DFT results

Task: estimate the TASK result for V_O with 2 La replacing 2 adjacent Hf near the a-HfO2/a-SiO2 interface (1.2 Å into the amorphous HfO2 from interface 1) (remark: one site in one model; shallow levels aren't counted; a nearby site is lower; a lower state of another sort isn't counted).
Answer: energetically favored charge state with the Fermi level at the top of the valence band of amorphous HfO2 0.00 e and thermodynamically stable charge state for E_F at the a-HfO2 CBM -2 e